Calculated properties

HSE06 ΔSCF on r2SCAN+rVV10 geometries predicts that an N atom (bonded to 2 H and C, and to Hf of the surface; donating an H bond to O) of intact adsorbed aniline on hydroxylated m-HfO2(-111) with 2.3 terminal OH, 2.3 bridging OH and 2.3 H2O per nm² (coverage 0.76 per nm²) (remark: not checked against measurements) has a core-level N 1s binding-energy shift (relative to N bonded to 2 H and C in gaseous aniline) of -0.20 eV.

DFT-r2SCAN predicts that ZrO2 in the tetragonal P42/nmc structure with Y replacing 12.5% of the cations, charge-balanced by vacancies on 3.12% of the O sites (clamped to the polar phase's (001) plane at +2% biaxial strain, in its own lowest orientation, one quasi-random Zr28Y4O62 cell) (remark: the same calculation in r2SCAN+rVV10 missed its lab check; a more distorted form of the stress-free polar phase is lower; the tetragonal cell is distorted, and is tetragonal only on average) has an energy relative to the polar Pca21 film of -17.4 meV per formula unit.

r2SCAN+rVV10 on rev-vdW-DF2 geometries predicts that an ordered monolayer of the phosphonic acid C6H7O3P (R-PO(OH)2 → RPO3* + H2, R = phenyl) on bare Al(111) surface (4.15 molecules per nm², 2 per cell) (remark: this kind of calculation missed its lab check; such changes were mostly too negative; a thicker slab binds a little more weakly) has a change in work function on coating of -1.37 eV.

G₀W₀@r2SCAN + r2SCAN relaxation energies gives gold at an interstitial site in alpha-quartz GeO2 [No. 152] (remark: a lower state may be missing; spin-orbit coupling matters here, and is left out; less sure for a partly filled d or f shell; an unsure finite-size correction; the carriers may be the host's own; a charge may not be stable; the host's gap may be too narrow; not converged with the cell's size; not checked against measurements) a transition level above valence band (+3/+2) of 1.10 eV.

BEEF-vdW on rescaled rev-vdW-DF2 geometries gives S(ads) on the (Si,Ti)-terminated (0001) face of Ti5Si3 (2.1 S atoms/nm², most stable site) (remark: the same calculation in rev-vdW-DF2 missed its lab check on pure metals) an adsorption energy (S taken from gaseous H2S minus H2, negative if exothermic) of -3.00 eV.

DFT-HSE06 predicts that polar orthorhombic (Pca21) HfO2 with Ho on 12.5% of the cation sites and compensating vacancies on 3.12% of the O sites (stress-free, one quasi-random Hf28Ho4O62 cell, single domain, axis 1 the long one and 3 along the polarization as counted from fluorite) (remark: not checked against measurements) has a piezoelectric constant e33 of -0.62 C/m², a piezoelectric constant e31 of -0.51 C/m², a piezoelectric constant e32 of -0.97 C/m², a piezoelectric constant e15 of 0.10 C/m² and a piezoelectric constant e24 of 0.58 C/m².

DFT-r2SCAN gives the zirconium–nitrogen complex (Zr_Al–N_i) in AlN (charge -2, Cs symmetry, local vibrational mode: the 3rd highest of 3, mostly of atoms other than the defect's N) a harmonic wavenumber of 1025 cm-1, a harmonic wavenumber (72-site cell, one k-point) of 1019 cm-1, a harmonic wavenumber (¹⁵N in place of ¹⁴N at the defect's N) of 1023 cm-1 and a harmonic wavenumber (¹⁵N in place of ¹⁴N at an N 2.31 Å from the defect's N) of 1000 cm-1.

TASK on r2SCAN geometries gives anatase TiO2:W (I41/amd) with W_Ti on 3.12% of Ti sites, 9.1×10²⁰ cm⁻³ (periodic array of neutral dopants, at the undoped r2SCAN lattice, no spin-orbit coupling) (remark: not checked against measurements) a shift on doping of the lowest level into which the conduction band edge splits (majority spin) of -0.020 eV, a spectral weight of the lowest level into which the conduction band edge splits (majority spin) of 91 %, a shift on doping of the second-lowest level into which the conduction band edge splits (majority spin) of 0.270 eV and a spectral weight of the second-lowest level into which the conduction band edge splits (majority spin) of 7 %.

r2SCAN+rVV10 predicts that Hf0.5Zr0.5O2 in the tetragonal P42/nmc structure with Sr replacing 3.12% of the cations, charge-balanced by vacancies on 1.56% of the O sites (clamped to the polar phase's (111) plane at -3% biaxial strain, in its own lowest orientation, one quasi-random Zr16Hf15SrO63 cell) (remark: this method missed its lab check; the tetragonal cell is distorted, and is tetragonal only on average) has an energy relative to the polar Pca21 film of -9.0 meV per formula unit.

DFT-PBEsol gives Al in fcc Ir (at the Σ7 (321)[-111] STGB) (1.21 solute atoms per nm²) (remark: the same calculation in r2SCAN missed its lab check) a segregation energy from its most stable site in bulk Ir (negative if bound) (most stable site) of -0.18 eV.

r2SCAN+rVV10 on rev-vdW-DF2 geometries predicts that an ordered monolayer of the alkyne C12H5F17 (R-C≡CH → RCC* + ½ H2, R = 1H,1H,2H,2H-perfluorodecyl) on bare Ru(0001) surface (remark: this kind of calculation missed its lab check) has a packing density with the lowest energy per molecule (out of 2.27, 2.65 and 3.17) of 2.65 molecules/nm².

LAK on r2SCAN geometries predicts that an O atom (bonded to 2 Ga and 2 Zn; to 2 Ga and 1 Zn without the defect; 3.14 Å from the defect) at an O vacancy (charge 0; the missing O was bonded to 1 Ga and 3 Zn; nearest metals Zn at 1.5 Å, Ga at 1.7 Å, Zn at 2.2 Å, Zn at 2.2 Å and Zn at 3.3 Å) in amorphous Ga-Zn mixed oxide with a molar Ga-to-Zn ratio of 1:2 (remark: such values missed their lab check; a learned potential made the glass) has a quadrupole coupling C_Q of ¹⁷O of 4.35 MHz.